Simulation summary

Q: What does HSE06 ΔSCF on r2SCAN geometries give for an In atom (neighbours O at 2.05, 2.22, 2.22, 2.23 and 2.60 Å; H at 1.88 Å; nearest metal In at 3.18 Å; 1.88 Å from the defect) at an O vacancy holding one H (charge +1; as H on metal; the missing O was bonded to 3 In and 1 Zn; nearest metals In at 2.1 Å, In at 2.2 Å, In at 2.5 Å, Zn at 2.7 Å and In at 3.6 Å) in amorphous In-Zn oxide (In:Zn = 2:1) (remark: not checked against measurements; a learned potential made the glass; includes a lasting rearrangement of the glass; without the cell's charged background, about 0.2 eV higher per unit of positive charge)?
A: The In 3d core-level shift (CLS) from the mean In binding energy in the pristine film is 0.16 eV.

Q: What does HSE06 ΔSCF on r2SCAN geometries give for an In atom (with a share of the trapped electrons; neighbours O at 2.15, 2.18, 2.20 and 2.47 Å; nearest metal Ga at 2.70 Å; 2.86 Å from the defect) at interstitial H (charge -1; as a hydroxyl; nearest metals Ga at 2.3 Å, Ga at 2.5 Å, In at 2.6 Å, Ga at 2.6 Å and In at 2.9 Å) in non-crystalline In-Ga oxide of metal composition In:Ga = 1:1 (remark: not checked against measurements; a learned potential made the glass; metals trap two of the electrons, and in HSE06 such forms are almost never as stable as charge +1; includes a lasting rearrangement of the glass; without the cell's charged background, about 0.2 eV higher per unit of positive charge)?
A: The In 3d core-level shift (CLS) from the mean In binding energy in the pristine film is -0.11 eV.

Q: What does HSE06 ΔSCF on r2SCAN geometries give for an In atom (with a share of the trapped electrons; neighbours O at 2.05, 2.06 and 2.43 Å; nearest metal In at 2.91 Å; 2.26 Å from the defect) at an O vacancy (charge 0; the missing O was bonded to 3 In; nearest metals In at 2.3 Å, In at 2.3 Å, In at 2.4 Å, In at 2.8 Å and In at 3.2 Å) in amorphous In-Zn oxide (In:Zn = 5:1) (remark: not checked against measurements; a learned potential made the glass)?
A: The In 3d core-level shift (CLS) from the mean In binding energy in the pristine film is 0.03 eV.

Task: estimate the r2SCAN ΔSCF result for an In atom (with a share of the trapped electrons; neighbours O at 2.14, 2.15, 2.18 and 2.19 Å; nearest metal Ga at 2.68 Å; 1.75 Å from the defect) at an O vacancy (charge 0; the missing O was bonded to 1 In and 2 Ga; nearest metals Ga at 1.6 Å, In at 1.7 Å, Ga at 2.2 Å, Zn at 2.9 Å and In at 3.1 Å) in amorphous 2:3:1 indium-gallium-zinc oxide (remark: not checked against measurements; a learned potential made the glass).
Answer: In 3d core-level shift (CLS) from the mean In binding energy in the pristine film -0.22 eV

Q: What does HSE06 ΔSCF on r2SCAN geometries give for an In atom (neighbours O at 2.14, 2.17, 2.23, 2.26 and 2.35 Å; H at 1.85 Å; nearest metal Zn at 3.11 Å; 1.85 Å from the defect) at interstitial H (charge -1; as H on metal; nearest metals In at 1.8 Å, In at 2.0 Å, Ga at 3.2 Å, Zn at 3.3 Å and Ga at 3.5 Å) in amorphous 3:1:1 indium-gallium-zinc oxide (remark: not checked against measurements; a learned potential made the glass; usually not the lowest form at this charge; without the cell's charged background, about 0.2 eV higher per unit of positive charge)?
A: The In 3d core-level shift (CLS) from the mean In binding energy in the pristine film is -0.11 eV.